Calculated properties

Ti<sub>2</sub>AlC [P6<sub>3</sub>/mmc], W<sub>Ti</sub> / PBEsol on r2SCAN geometries (remark: not checked against measurements) / solution energy of W relative to bulk W and bulk Ti 0.60 eV
ScAl [Pm-3m], S bound to the Al vacancy, S next to 1 Al and 4 Sc, including the vacancy's formation, S taken from S2 gas, removed Al referred to the pure element / r2SCAN+rVV10 on rescaled r2SCAN geometries (remark: not checked against measurements) / heat of solution without zero-point correction -1.22 eV / E<sub>sol</sub> incl. r2SCAN ZPE -1.18 eV
In interstitial in a-HfO<sub>2</sub>, charge +2, Fermi level at mid-gap, mean over cells' lowest sites / HSE06 on r2SCAN geometries (remark: not checked against measurements; a learned potential made the glass; charge or spin leaves the guest in some cells; the glass settled further in some cells) / formation energy with μ_In set to the energy of an isolated In atom -1.11 eV
RuSi [Pm-3m], Cd on Ru's site / r2SCAN (remark: not checked against measurements; may not be converged with the cell's size) / solution energy of Cd relative to bulk Cd and bulk Ru 5.13 eV
Ta<sub>2</sub>AlC [P6<sub>3</sub>/mmc], Au<sub>C</sub> / PBEsol on r2SCAN geometries (remark: not checked against measurements) / Au impurity formation energy, referenced to bulk Au and diamond 8.17 eV
purple plague [Fm-3m], B<sub>i</sub>, most stable site, B taken from α-rhombohedral B / PBEsol on rescaled r2SCAN geometries (remark: not checked against measurements; the lowest interstitial has a host atom off its site, which may take a high barrier to reach) / heat of solution without zero-point correction 2.64 eV
single Ti atom inserted into an organosilicate glass network (SiCOH) with a 2:3 ratio of methyl groups to Si atoms, charge 0, mean over cells' lowest sites / DD-PBE0 on r2SCAN geometries (remark: not checked against measurements; the glass is a bond-switching model; this method may prefer other sites) / formation energy with μ_Ti set to the energy of an isolated Ti atom -1.65 eV
Ti2CN [I41/amd], B trapped at a vacancy of C, B next to 6 Ti, including the vacancy's formation, B taken from α-rhombohedral B, removed C referred to the pure element / PBEsol on rescaled r2SCAN geometries (remark: not checked against measurements) / heat of solution without zero-point correction 0.90 eV